crystal	space group	system	method	remark	result
GaAl3P2Sb2	Amm2	Pb substituting for Ga, 1 in 4	r2SCAN	-	cell length a 4.118 Å; unit cell dimension b 8.343 Å; c lattice constant 11.73 Å; mean dopant-site bond length (CN = 4) 2.821 Å; volume change per atom 2.454 %
Ti2FePt	P4/mmm	(110) surface, 10.1 Å film	rev-vdW-DF2	-	electronic density of states near the Fermi level (within about 0.2 eV) 0.973 states/eV per atom
zirconium vanadium molybdenum nitride ZrV3Mo2N6	P3m1, #156	neutral vanadium vacancy defect (site 2 of 3), 48-atom cell	r²SCAN+SOC	-	electronic density of states near the Fermi level (within about 0.4 eV) 0.510 states/eV per atom
stannite-type copper cadmium tin sulphide	-	Si on the Cu site, 1 in 8	r2SCAN	-	cell length a 5.570 Å; c lattice constant 11.35 Å; mean dopant-site bond length (CN = 4) 2.142 Å; volume change per atom 3.525 %
V4Fe5Al	P4/mmm	(110) surface, 8.0 Å film	PBEsol	-	electronic density of states near the Fermi level (within about 0.2 eV) 0.714 states/eV per atom; max. atomic spin moment ms 0.000 μB
uranium oxide selenide	P4/nmm, #129	neutral Li interstitial defect, 24-atom cell	PBEsol	-	displacement d_max of the most displaced host atom 0.119 Å
KAcSeTe	R3m, #160	neutral Te vacancy defect, 28-atom cell	HSE06	-	calculated largest Eg near the Fermi energy 1.916 eV; net spin magnetization integrated over the cell 0.000 μB; max. atomic spin moment ms 0.000 μB
MgAgZn2 intermetallic	I-4m2, #119	(100) surface plane, 8.2 Å film	HISS	-	electronic density of states near the Fermi level (within about 0.2 eV) 0.260 states/eV per atom
La2AsTe (110) surface	P4/mmm, #123	6.3 Å film	vdW-DF2	-	electronic density of states near the Fermi level (within about 0.2 eV) 0.596 states/eV per atom
PtAu7 intermetallic	Fm-3m, #225	neutral Pt vacancy defect, 32-atom cell, Au-rich	r²SCAN+SOC	doubtful: it includes the strain energy of another functional's geometry	formation enthalpy 0.81 eV
Sc2C3N6	C2/m, #12	-	OFR2	-	hole eff. mass (directional harmonic avg.) 1.145 mₑ
BaNiSe2O8	R-3	-	HSE06	-	calculated largest Eg near the Fermi energy 5.304 eV; calculated HOMO-LUMO gap 5.304 eV; max. atomic spin moment ms 1.781 μB
MgZrPd2 intermetallic	P4/mmm, #123	neutral antisite Pd on the Mg sublattice, 32-atom cell	r2SCAN	-	electronic density of states near the Fermi level (within about 0.4 eV) 0.645 states/eV per atom
In3GaTeSe3	Pm	sheet, 1 layer	HSE06+D3(BJ)	doubtful	ionization potential 6.14 eV
silver bismuth oxide Ag5Bi2O6	P-31m, #162	Mn on the Ag site (3-fold site), 1 in 15	PBEsol	-	electronic density of states near the Fermi level (within about 0.4 eV) 0.150 states/eV per atom; electron spin polarization in an energy window around EF -10.91 %; net spin magnetization integrated over the cell 2.992 μB
radium indium phosphide RaIn2P2	P63/mmc, #194	Ga on the In site, 1 in 12	CAM-B3LYP	-	calculated largest Eg near the Fermi energy 2.642 eV; calculated HOMO-LUMO gap 2.642 eV